First-principles data

Formula	Symmetry	Case	Method	Result
orthorhombic BaSiO3	-	germanium substituting for silicon (Ge_Si), Ge doping level: 12.5%	DFT-HSE06	length of lattice vector a 4.587 angstrom; unit-cell parameter b 5.644 angstrom; cell parameter along the c axis 12.60 angstrom; mean dopant–neighbour distance over the 4 closest atoms 1.751 angstrom; volume change per atom 0.791 %
TaNiSi	Pnma	-	DFT-r2SCAN	length of lattice vector a 6.181 angstrom; unit-cell parameter b 3.667 angstrom; cell parameter along the c axis 7.013 angstrom; theoretical density 11.19 g/cm³; average nearest-neighbor distance 2.393 angstrom; shortest interatomic distance 2.277 angstrom